First-principles data

| formula | space group | method | remark | E$_{f}$ [eV per atom] |
|---|---|---|---|---|
| NaLiSc$_{2}$F$_{8}$ | P2/m | DFT (PBEsol) | doubtful: it includes the strain energy of another functional's geometry | -3.57 |